CuVO3 (010) surface in Cm, 9.4 Å film by vdW-DF2 → ionization energy 5.43 eV
Sn2PtS4Se2, neutral selenium vacancy (next to 1 Pt and 2 Sn) in a sheet, 27-atom cell by rev-vdW-DF2 (remark: doubtful) → ionization energy 5.85 eV